Simulation summary

InF3(01-12), reaction In(acac)3* → In vacancy + In(acac)3(g) at a top In atom (originally bonded to 6 F), 1.17 nm² cell by ωB97M-V//r²SCAN+rVV10 (remark: not checked against measurements; a state may be metastable; crowded by its periodic images) → desorption energy of the etching product 2.82 eV
fluorinated m-ZrO2(-111) with 18.0 F/nm², reaction Zr(acac)4* → Zr vacancy + Zr(acac)4(g) at a top Zr atom (originally bonded to already come out onto the surface, 6.4 Å from its site, and has 6 F), reconstructed surface, 1.33 nm² cell by HSE06-D3(BJ)//r²SCAN+rVV10 (remark: not checked against measurements; a state may be metastable; crowded by its periodic images; includes a rearrangement of the surface; the surface has many rebuilt forms, and lower ones may exist; the surface is metastable, as it has a lower form) → desorption energy of the etching product 3.71 eV
(100) HfF4, reaction Hf(acac)2* + 2 F* → Hf vacancy + HfF2(acac)2(g) at a top Hf atom (originally bonded to 6 F), in-plane supercell area: 1.52 nm2 by ωB97M-V//r²SCAN+rVV10 (remark: not checked against measurements; a state may be metastable) → desorption energy of the etching product 4.58 eV
amorphous Al2O3 surface with an F coverage of 7.2 nm⁻², reaction Al(hfac)3* → Al vacancy + Al(hfac)3(g) at a top Al atom (originally bonded to 2 O and 2 F), in-plane supercell area: 1.11 nm2 by RPBE//r²SCAN+rVV10 (remark: not checked against measurements; a state may be metastable; crowded by its periodic images; one patch of a glass that a learned potential made; the surface is metastable, as it has a lower form) → desorption energy of the etching product -1.96 eV
LaCl3(10-10), reaction La(acac)* + 2 Cl* → La vacancy + LaCl2(acac)(g) at a top La atom (originally bonded to 8 Cl), 1.96 nm² cell by RPBE//r²SCAN+rVV10 (remark: not checked against measurements) → desorption energy of the etching product 1.47 eV
fivefold site on the (01-12) surface of GaF3, reaction Ga(NH3)2* + 3 F* → Ga vacancy + GaF3(NH3)2(g) at a top Ga atom (originally bonded to 5 F), in-plane supercell area: 2.01 nm2 by ωB97M-V//r²SCAN+rVV10 (remark: not checked against measurements; a state may be metastable) → desorption energy of the etching product 4.68 eV
fluorinated wurtzite ZnO(10-10), with 11.9 F per nm², reaction Zn(NH3)* + 2 F* → Zn vacancy + ZnF2(NH3)(g) at a top Zn atom (originally bonded to 4 F and 1 O), 1.34 nm² cell by rev-vdW-DF2//r²SCAN+rVV10 (remark: not checked against measurements; the surface is metastable, as it has a lower form) → desorption energy of the etching product 2.35 eV
β-ZrF4(-111), reaction Zr(CH3)* + 3 F* → Zr vacancy + ZrF3(CH3)(g) at a top Zr atom (originally bonded to 6 F), 1.80 nm² cell by RPBE//r²SCAN+rVV10 (remark: not checked against measurements) → desorption energy of the etching product 0.31 eV
(110) MgF2, reaction Mg(NMe2)* + F* → Mg vacancy + MgF(NMe2)(g) at a top Mg atom (originally bonded to 5 F), in-plane supercell area: 1.58 nm2 by r²SCAN+rVV10 (remark: not checked against measurements) → desorption energy of the etching product 5.17 eV
(10-14) NiCl2, reaction Ni(NMe2)2* → Ni vacancy + Ni(NMe2)2(g) at a top Ni atom (originally bonded to 5 Cl), in-plane supercell area: 1.44 nm2 by r²SCAN+rVV10 (remark: not checked against measurements; its electronic state is in doubt) → desorption energy of the etching product 3.60 eV
(100) HfF4, reaction Hf(CH3COO)3* + F* → Hf vacancy + HfF(CH3COO)3(g) at a top Hf atom (originally bonded to 6 F), in-plane supercell area: 1.52 nm2 by HSE06-D3(BJ)//r²SCAN+rVV10 (remark: not checked against measurements) → desorption energy of the etching product 5.04 eV
clean MgO(100), reaction Mg(OCH3)2* + 2 H* (on O) → Mg vacancy holding 2 H + Mg(OCH3)2(g) at a top Mg atom (originally bonded to 5 O), in-plane supercell area: 1.41 nm2 by rev-vdW-DF2//r²SCAN+rVV10 (remark: not checked against measurements; a state may be metastable) → desorption energy of the etching product 3.52 eV
surface site with coordination number 5 on α-AlF3(01-12), reaction Al(py)* + 3 F* → Al vacancy + AlF3(py)(g) (py = pyridine) at a top Al atom (originally bonded to 5 F), in-plane supercell area: 1.92 nm2 by RPBE//r²SCAN+rVV10 (remark: not checked against measurements) → desorption energy of the etching product 2.74 eV
AlOF in amorphous form, reaction Al(CO)* + 3 F* → Al vacancy + AlF3(CO)(g) at a top Al atom (originally bonded to 4 F and 2 O), reconstructed surface, 1.39 nm² cell by HSE06-D3(BJ)//r²SCAN+rVV10 (remark: not checked against measurements; a state may be metastable; one site of one small amorphous model) → desorption energy of the etching product 4.55 eV
HfOF2 in amorphous form, reaction HfBr3* + F* → Hf vacancy + HfFBr3(g) at a top Hf atom (originally bonded to 6 F), in-plane supercell area: 1.39 nm2 by ωB97M-V//r²SCAN+rVV10 (remark: not checked against measurements; a state may be metastable; one site of one small amorphous model) → desorption energy of the etching product 2.93 eV
surface-fluorinated bixbyite In2O3(111) (F coverage: 3.4 atoms/nm²), reaction In(py)* + 3 F* → In vacancy + InF3(py)(g) (py = pyridine) at a top In atom (originally bonded to 3 O and 3 F), in-plane supercell area: 1.78 nm2 by r²SCAN+rVV10 (remark: not checked against measurements; a state may be metastable) → desorption energy of the etching product 5.72 eV